DFT results

titanium disulfide (space group I41/amd), arsenic dopant on a titanium site (AsTi), 1 in every 8 substituted
functional: r²SCAN
lattice constant a: 6.969 Å
lattice constant c: 9.836 Å
mean distance from the doped site to its 6 nearest neighbours: 2.449 Å
change in volume per atom: 1.172 %

(100)-oriented Mg3SSe2 surface (space group Immm), film thickness 9.5 Å
functional: r²SCAN
ionization potential: 5.1 eV

ZnSe (space group R3m), (11-20) surface, 10.0 Å film
functional: r²SCAN+SOC
remark: doubtful: it includes the strain energy of another functional's geometry
surface energy: 0.4 J/m²
expt.: ZnSe (F-43m): surface energy 0.6 J/m² ((110) face, fracture energy, fracture experiments)

Pb4SSe2Te (space group P4/mmm)
functional: HSE
formation energy: -0.5 eV per atom

(111)-oriented Hf3Si surface (space group Pm-3m), film thickness 7.3 Å
functional: HSE
density of states within about 0.2 eV of the Fermi level: 0.897 states/eV per atom

GeTi5 (space group C2/m), tantalum dopant on a titanium site (TaTi) (site 1 of 3), 1 in every 30 substituted
functional: optB88-vdW
density of states within about 0.4 eV of the Fermi level: 1.284 states/eV per atom

MoSSe, 2D sheet
functional: r²SCAN
ionization potential: 5.8 eV

Co3RuNi2Ga6 (space group I4mm)
functional: TM
net magnetic moment: 0.1 μB per atom